When Ba3AcIr2O9 in P63/mmc is calculated with r2SCAN, the electric field gradient (EFG) Vzz at iridium nuclei is 30.8 ×10²¹ V/m², the quadrupole asymmetry parameter for iridium is 0.00, the magnitude of e²qQ/h at the Ir site is 608 MHz and the highest NQR transition frequency for Ir is 304 MHz.
When CoMn₂Ge in Imm2, orthorhombic is calculated with r2SCAN + spin-orbit coupling, the MAE/V is 0.27 MJ/m³ and the MCA energy is 0.030 meV per magnetic atom.